Calculated properties

crystal	space group	method	remark	energy relative to the composition-weighted average of In$_3$Ga$_3$P$_5$As and In$_3$Al$_3$P$_5$As in their Cm forms [meV per atom]
In$_6$Al$_5$GaP$_{10}$As$_2$	P1	SCAN	doubtful: it includes the strain energy of another functional's geometry	0.748
In3Al2GaP5As	P1	SCAN	doubtful: it includes the strain energy of another functional's geometry	1.240